Simulation summary

| Compound | Symmetry | Theory | Result |
|---|---|---|---|
| Cd3BeS4 | I-42m | DFT-r2SCAN | hole effective mass including the polaron correction 1.0 m0 |
| Ir-Pd-Zn compound Ir2PdZn8 | Cmmm, #65 | DFT-r2SCAN | zz component of the Ir electric-field-gradient tensor in its principal axis system -7.47 ×10²¹ V/m²; electric field gradient asymmetry η at the iridium nucleus 0.99; magnitude of e²qQ/h at the Ir site 147 MHz; highest nuclear quadrupole resonance frequency of iridium 84.8 MHz |
| Mo-Mn-Pt compound MoMnPt2 | P4/mmm, #123 | DFT-r2SCAN | zz component of the Mo electric-field-gradient tensor in its principal axis system -0.33 ×10²¹ V/m²; magnitude of e²qQ/h at the Mo site 0.174 MHz; highest nuclear quadrupole resonance frequency of molybdenum 0.052 MHz |
| F2N4Sr5Ta | Amm2, #38 | DFT-r2SCAN | calculated smallest direct gap 1.02 eV; calculated band gap with SOC 0.70 eV |